Computed values

## Ba2Sr2Zr2SnPbO12 (space group P-4m2)
MACE-MPA-0 (machine-learned potential) results
remark: doubtful: the cell and its end members may not have kept one structure
BaSrZrSnO6–BaSrZrPbO6 mixing energy (P42/mmc endmembers as reference): 2.496 meV/atom